Calculated properties

## YOs2 [Fd-3m]
DFT (PBE) results
density ρ: 14.32 g cm⁻³
cohesive energy E_c: 7.26 eV per atom
N(E_F): 1.17 per eV per atom

## Ca2H2S3 [R-3m]
r2SCAN meta-GGA results
E_form: -1.44 eV per atom

## TbSc2Ni3Sb3 [Imm2]
r2SCAN meta-GGA results
remark: 4f moments left out
net magnetic moment μ: 0.00 Bohr magnetons per atom

## CuAl2-type Zr2Rh, (211) slab
DFT (PBE) results
electron work function: 3.91 eV

## LiAlSnSe4 [I-4]
r2SCAN+rVV10 results
computed bandgap: 2.00 eV

## NaAg2TaSe4 [I-42m]
r2SCAN+rVV10 results
net magnetic moment μ: 0.00 Bohr magnetons per atom

## Zr3Cu5Al3 [P3m1]
r2SCAN meta-GGA results
net magnetic moment μ: 0.00 Bohr magnetons per atom

## Ir6Sn5B2 [P-62m], interstitial H
r2SCAN meta-GGA results
interstitial hydrogen binding energy: -0.77 eV
lattice volume expansion due to a single hydrogen interstitial: 7.0 Å³
M_tot(host cell + one H atom) − M_tot(host cell): 0.00 μ_B

## Ag2SeO4 [Fd-3m]
r2SCAN meta-GGA results
density ρ: 6.26 g cm⁻³
E_compound − E_competing phases: 26 meV atom⁻¹
cohesive energy E_c: 3.30 eV per atom

## TlAsO3 [Pbcm]
HSE06 hybrid DFT results
computed bandgap: 3.68 eV

## MgO: MgO with 1 B, 1 C and 1 H added, and 1 O removed, in charge state +2, structure 86f74a
PBEsol results
E − E_start: -2.03 eV

## ThW2Si2C [P4/mmm]
r2SCAN meta-GGA results
density ρ: 11.55 g cm⁻³
E_compound − E_competing phases: -39 meV atom⁻¹
cohesive energy E_c: 6.91 eV per atom
N(E_F): 0.40 per eV per atom

## BeZnGa6As8 [F-43m]
r2SCAN meta-GGA results
net magnetic moment μ: 0.00 Bohr magnetons per atom

## SmPtP [P-6m2]
r2SCAN meta-GGA results
E_form: -1.52 eV per atom

## vacancy-ordered double perovskite potassium hexabromostannate [Fm-3m]
r2SCAN meta-GGA results
E_form: -1.35 eV per atom
measured: K2SnBr6 (phase not stated): formation enthalpy = -1218 kJ/mol (298 K)

## GaAlAsP [P3m1]
r2SCAN+rVV10 results
density ρ: 3.93 g cm⁻³
E_compound − E_competing phases: 41 meV atom⁻¹
cohesive energy E_c: 3.89 eV per atom